Crystal, Case, Theory, Remark, Quadrupole coupling C_Q of ¹⁷O [MHz], Field-gradient asymmetry η
low-density a-InGaZnO₄ (ρ = 5.53 g/cm³), "O atom (bonded to 1 In, 2 Ga and 1 Zn at 1.90 to 2.17 Å) (the lower in coupling of 2 such), quenched structure 5, no defects", r²SCAN, such values missed their lab check; a learned potential made the glass, -2.28, 0.44